DFT results

ωB97M-V/SMD//B3LYP-D4 gives the SiF3-OGe(OH)3 + HF + H3O⁺ reaction (aqueous, Si-O cleavage, SiGe oxide cluster model) (3 further explicit waters, etchant at 1 mol/L, its parts already together, associative path) (remark: this method missed its lab check) a ΔG‡ at 25 °C (maximum rise in G from the reactants or any prior minimum) of 37.9 kJ/mol and a lg(k/s⁻¹) per bond from Eyring theory at 25 °C and c(preassociated etchant) = 1 mol/L of 6.2.
DFT-r2SCAN gives N on O's site next to a vacancy of O in α-Al2O3 (R-3c) (charge +1) an average Bader charge of 2 Al atoms 1.6 Å from the defect center of 2.46 e, a Q_O (Bader, single atom at r = 2.2 Å from the defect centre) of -1.68 e, a Q_Al (Bader, single atom at r = 2.3 Å from the defect centre) of 2.50 e, an average Bader charge of 2 O atoms 2.4 Å from the defect center of -1.69 e, a Q_Al (Bader, single atom at r = 2.5 Å from the defect centre) of 2.48 e and an average Bader charge of 2 O atoms 2.9 Å from the defect center of -1.68 e.